compound	symmetry	case	functional	IP [eV]
pyrite palladium dinitride	#205	(001) surface, 4.8 Å film	mBEEF	4.22
Mo3S2Se8W2	-	ultrathin sheet	mTASK	5.31